First-principles data

With HSE06, we obtain for the Ga–vacancy complex (Ga_Si–V_Si) in zinc-blende SiGe (an ordered alloy, charge 0, spin 1/2, about C1 symmetry, nucleus: Si with 4 Ge at 2.39 to 2.42 Å, 6.0 Å from the atom with the most spin) (remark: the isotropic part lacks core polarization) a weakest principal silicon-29 hyperfine coupling of -10.4 MHz, a ²⁹Si hyperfine parameter A_2 (principal values ordered by magnitude) of -10.8 MHz and a ²⁹Si HF tensor principal value A_ii (largest in magnitude) of -21.5 MHz.